Computed values

When Ba<sub>2</sub>GdAlO<sub>5</sub> (space group P2<sub>1</sub>/m, monoclinic) is calculated with r²SCAN, the D<sub>calc</sub> is 6.10 g cm⁻³ and the atomisation energy per atom is 6.17 eV/atom.
We ran r²SCAN on PtTl$_2$Cl$_4$ (space group P4/mmm, tetragonal) and found that its D<sub>calc</sub> is 5.74 g cm⁻³, its energy relative to the most stable decomposition products is 5 meV/atom and its atomisation energy per atom is 3.12 eV/atom.
We ran r²SCAN on KAgTe<sub>2</sub> (space group P4/nmm, tetragonal) and found that its D<sub>calc</sub> is 5.28 g cm⁻³, its energy relative to the most stable decomposition products is 10 meV/atom, its atomisation energy per atom is 2.65 eV/atom and its total DOS at the Fermi energy is 0.40 per eV per atom.
When FeCuAl2 (space group Fm-3m) (no spin) is calculated with r²SCAN, the D<sub>calc</sub> is 5.95 g cm⁻³, the atomisation energy per atom is 4.05 eV/atom and the total DOS at the Fermi energy is 0.626 per eV per atom.
When EuPd2Cd2 (space group I4/mmm) is calculated with r²SCAN, the D<sub>calc</sub> is 8.88 g cm⁻³, the energy relative to the most stable decomposition products is 52 meV/atom, the atomisation energy per atom is 3.03 eV/atom and the total DOS at the Fermi energy is 0.51 per eV per atom.
When Np<sub>3</sub>Pd<sub>2</sub>As<sub>2</sub>Te (space group R-3m, rhombohedral) is calculated with GGA-PBE, the D<sub>calc</sub> is 10.65 g cm⁻³, the energy relative to the most stable decomposition products is 2 meV/atom, the atomisation energy per atom is 4.54 eV/atom and the total DOS at the Fermi energy is 1.38 per eV per atom.
When Li<sub>2</sub>VSiO<sub>5</sub> (space group C2/m, monoclinic) is calculated with r²SCAN+U, the D<sub>calc</sub> is 3.00 g cm⁻³ and the energy relative to the most stable decomposition products is 61 meV/atom.
We ran r²SCAN+rVV10 on RbFeS<sub>2</sub> (space group C2, monoclinic) and found that its D<sub>calc</sub> is 3.41 g cm⁻³, its energy relative to the most stable decomposition products is 122 meV/atom and its atomisation energy per atom is 3.91 eV/atom. In experiments on RbFeS2 (C2/c), the density is 3.21 g/cm³ (X-ray density, X-ray diffraction).
When K<sub>2</sub>PdBi<sub>2</sub> (space group Cmcm, orthorhombic) is calculated with GGA-PBE, the D<sub>calc</sub> is 5.22 g cm⁻³, the energy relative to the most stable decomposition products is 72 meV/atom, the atomisation energy per atom is 2.42 eV/atom and the total DOS at the Fermi energy is 0.46 per eV per atom.
We ran r²SCAN on RbAlTiO<sub>4</sub> (space group Imm2, orthorhombic) and found that its D<sub>calc</sub> is 3.04 g cm⁻³, its energy relative to the most stable decomposition products is 21 meV/atom and its atomisation energy per atom is 5.95 eV/atom.
When Ac<sub>2</sub>TeSeF<sub>2</sub> (space group P4/nmm, tetragonal) is calculated with r²SCAN+rVV10, the D<sub>calc</sub> is 8.08 g cm⁻³, the energy relative to the most stable decomposition products is 41 meV/atom and the atomisation energy per atom is 5.72 eV/atom.
When CuS (space group R-3m) is calculated with r²SCAN, the D<sub>calc</sub> is 4.55 g cm⁻³, the energy relative to the most stable decomposition products is 59 meV/atom, the atomisation energy per atom is 3.66 eV/atom and the total DOS at the Fermi energy is 0.38 per eV per atom. As measured, CuS (P63/mmc) has a cohesive energy of 670.2 kJ/mol, or 3.473 eV per atom (298.15 K, atomisation enthalpy at 298 K). As measured, CuS (covellite, P63/mmc) has a density of 4.7 g/cm³ (specific gravity).
When Ti6Al2H (space group Fm-3m) is calculated with r²SCAN, the D<sub>calc</sub> is 4.27 g cm⁻³, the energy relative to the most stable decomposition products is 7 meV/atom, the atomisation energy per atom is 4.53 eV/atom and the total DOS at the Fermi energy is 0.58 per eV per atom.
We ran GGA-PBE on Li<sub>3</sub>Ca<sub>4</sub>Ag (space group Im-3m, cubic) and found that its D<sub>calc</sub> is 2.06 g cm⁻³, its energy relative to the most stable decomposition products is 43 meV/atom, its atomisation energy per atom is 1.94 eV/atom and its total DOS at the Fermi energy is 0.92 per eV per atom.
We ran r²SCAN on V<sub>4</sub>C<sub>2</sub>N (space group C2/c, monoclinic) (without spin polarization) and found that its D<sub>calc</sub> is 5.82 g cm⁻³, its atomisation energy per atom is 6.33 eV/atom and its total DOS at the Fermi energy is 0.54 per eV per atom.
When Cs<sub>2</sub>NiSe<sub>4</sub> (space group C2/m, monoclinic) is calculated with r²SCAN+rVV10, the D<sub>calc</sub> is 4.76 g cm⁻³, the energy relative to the most stable decomposition products is 12 meV/atom and the atomisation energy per atom is 3.29 eV/atom.
When TlO (space group R-3m, rhombohedral) is calculated with r²SCAN+rVV10, the D<sub>calc</sub> is 11.20 g cm⁻³, the energy relative to the most stable decomposition products is 27 meV/atom and the atomisation energy per atom is 3.37 eV/atom.
We ran r²SCAN+rVV10 on LaWN<sub>3</sub> (space group R3c, rhombohedral) and found that its D<sub>calc</sub> is 9.43 g cm⁻³, its energy relative to the most stable decomposition products is -121 meV/atom and its atomisation energy per atom is 6.69 eV/atom.
When Ni<sub>9</sub>O<sub>8</sub>Cl<sub>2</sub> (space group R-3m, rhombohedral) is calculated with r²SCAN, the D<sub>calc</sub> is 6.05 g cm⁻³, the energy relative to the most stable decomposition products is 68 meV/atom and the atomisation energy per atom is 4.62 eV/atom.
When NaCaFe<sub>4</sub>P<sub>4</sub> (space group P4/mmm, tetragonal) is calculated with r²SCAN+rVV10, the D<sub>calc</sub> is 4.75 g cm⁻³, the atomisation energy per atom is 4.31 eV/atom and the total DOS at the Fermi energy is 0.32 per eV per atom.
We ran r²SCAN+rVV10 on SnBr<sub>2</sub> (space group P4<sub>2</sub>/mnm, tetragonal) and found that its D<sub>calc</sub> is 4.31 g cm⁻³, its energy relative to the most stable decomposition products is 64 meV/atom and its atomisation energy per atom is 2.91 eV/atom. In the lab, SnBr2 (Pnma) shows a density of 4.92 g/cm³ and a cohesive energy of 2.71 eV per atom (heats of formation).
We ran r²SCAN on Hf$_2$SrBaO$_6$ (space group I-42m) and found that its D<sub>calc</sub> is 7.96 g cm⁻³, its energy relative to the most stable decomposition products is 14 meV/atom and its atomisation energy per atom is 7.00 eV/atom.
When BaPd3Al2 (space group P6/mmm) is calculated with r²SCAN, the D<sub>calc</sub> is 7.32 g cm⁻³, the energy relative to the most stable decomposition products is 14 meV/atom, the atomisation energy per atom is 4.39 eV/atom and the total DOS at the Fermi energy is 0.26 per eV per atom.
We ran r²SCAN on TlAgF<sub>6</sub> (space group P4/mnc, tetragonal) and found that its D<sub>calc</sub> is 6.49 g cm⁻³, its energy relative to the most stable decomposition products is 23 meV/atom and its atomisation energy per atom is 2.84 eV/atom.
When Lu<sub>12</sub>Ni<sub>2</sub>In<sub>3</sub> (space group I4/mmm, tetragonal) is calculated with r²SCAN, the D<sub>calc</sub> is 9.92 g cm⁻³, the energy relative to the most stable decomposition products is 8 meV/atom, the atomisation energy per atom is 4.37 eV/atom and the total DOS at the Fermi energy is 0.79 per eV per atom.
We ran GGA-PBE on YCo<sub>4</sub>B (space group P6/mmm, hexagonal) and found that its D<sub>calc</sub> is 7.52 g cm⁻³, its energy relative to the most stable decomposition products is 11 meV/atom, its atomisation energy per atom is 5.39 eV/atom and its total DOS at the Fermi energy is 1.29 per eV per atom.
We ran r²SCAN on Na<sub>3</sub>Sc<sub>4</sub>Ti<sub>2</sub>O<sub>8</sub> (space group R-3m, rhombohedral) and found that its D<sub>calc</sub> is 3.96 g cm⁻³, its energy relative to the most stable decomposition products is 49 meV/atom, its atomisation energy per atom is 5.93 eV/atom and its total DOS at the Fermi energy is 0.11 per eV per atom.
We ran r²SCAN on SrCaPb (space group P4/nmm, tetragonal) and found that its D<sub>calc</sub> is 4.66 g cm⁻³, its energy relative to the most stable decomposition products is 75 meV/atom and its atomisation energy per atom is 2.92 eV/atom.
We ran r²SCANh on La<sub>3</sub>B<sub>2</sub>N<sub>4</sub> (space group Immm, orthorhombic) and found that its D<sub>calc</sub> is 6.43 g cm⁻³ and its energy relative to the most stable decomposition products is -15 meV/atom. In experiments on it, the density is 6.42 g/cm³ (orthorhombic, calculated from X-ray cell, X-ray diffraction).
We ran r²SCAN+rVV10 on HgF<sub>2</sub> (space group P-62m, hexagonal) and found that its D<sub>calc</sub> is 10.48 g cm⁻³ and its atomisation energy per atom is 2.49 eV/atom. In the lab, HgF2 (Fm-3m) shows a cohesive energy of 2.25 eV per atom (heats of formation).
We ran GGA-PBE on Nb<sub>4</sub>NiB<sub>5</sub> (space group Cmcm, orthorhombic) and found that its D<sub>calc</sub> is 7.48 g cm⁻³, its energy relative to the most stable decomposition products is 4 meV/atom, its atomisation energy per atom is 7.13 eV/atom and its total DOS at the Fermi energy is 0.35 per eV per atom.
When Na<sub>3</sub>WO<sub>4</sub>Cl (space group P4/nmm, tetragonal) is calculated with GGA-PBE, the D<sub>calc</sub> is 3.74 g cm⁻³, the energy relative to the most stable decomposition products is -11 meV/atom and the atomisation energy per atom is 4.95 eV/atom.